Computed values

TaMoO (space group C2, No. 5) by r2SCAN -> crystal density 11.43 g cm⁻³, E_compound − E_competing phases 144 meV atom⁻¹, atomization energy per atom 6.88 eV/atom, density of states at the Fermi energy 0.42 per eV per atom
Cu3NiO4 (space group Pmma, No. 51) by r2SCAN+U -> crystal density 6.53 g cm⁻³, E_compound − E_competing phases 64 meV atom⁻¹
Ga (space group Cmcm, No. 63), no spin by r2SCAN -> crystal density 6.38 g cm⁻³, atomization energy per atom 2.76 eV/atom, density of states at the Fermi energy 0.308 per eV per atom; vs experimental value: Ga (Cmce): density 5.907 g/cm³ (at STP), cohesive energy 272 kJ/mol (heat of sublimation)
Ti2NiGe2 (space group C2/m, No. 12) by r2SCAN -> crystal density 6.75 g cm⁻³, E_compound − E_competing phases 84 meV atom⁻¹, atomization energy per atom 4.99 eV/atom, density of states at the Fermi energy 0.58 per eV per atom
Cu4(SO4)Se (space group P4/nbm, No. 125) by r2SCAN+rVV10 -> crystal density 5.26 g cm⁻³, E_compound − E_competing phases 157 meV atom⁻¹, atomization energy per atom 4.02 eV/atom, density of states at the Fermi energy 0.35 per eV per atom
MgFeCo2 (space group R-3m, No. 166) by r2SCAN -> crystal density 6.15 g cm⁻³, E_compound − E_competing phases 167 meV atom⁻¹, atomization energy per atom 3.90 eV/atom, density of states at the Fermi energy 0.66 per eV per atom
CsBiSe3 (space group P1, No. 1), no spin by r2SCAN -> crystal density 5.15 g cm⁻³, atomization energy per atom 2.74 eV/atom
Cu2Pd3Te4 (space group Fd-3m, No. 227) by r2SCAN+rVV10 -> crystal density 8.51 g cm⁻³, E_compound − E_competing phases 113 meV atom⁻¹, atomization energy per atom 3.68 eV/atom, density of states at the Fermi energy 0.65 per eV per atom
Nb2Te5 (space group Pnma, No. 62) by r2SCAN+rVV10 -> crystal density 7.02 g cm⁻³, E_compound − E_competing phases 10 meV atom⁻¹, atomization energy per atom 4.20 eV/atom, density of states at the Fermi energy 0.21 per eV per atom
NiO (space group P6_3/mmc, No. 194) by r2SCAN -> crystal density 6.82 g cm⁻³, E_compound − E_competing phases 68 meV atom⁻¹, atomization energy per atom 4.85 eV/atom; vs experimental value: NiO (Fm-3m): cohesive energy 915 kJ/mol (heats of formation); NiO (NaCl type, Fm-3m): density 6.8 g/cm³ (pycnometry)
HfW2O6 (space group P2_1/c, No. 14) by r2SCAN -> crystal density 10.32 g cm⁻³, E_compound − E_competing phases 21 meV atom⁻¹, atomization energy per atom 7.02 eV/atom, density of states at the Fermi energy 0.09 per eV per atom
In2S3 (space group R3m, No. 160) by r2SCAN+rVV10 -> crystal density 4.51 g cm⁻³, atomization energy per atom 3.65 eV/atom; vs experimental value: In2S3 (I41/amd): density 4.63 g/cm³, cohesive energy 3.45 eV per atom (heats of formation)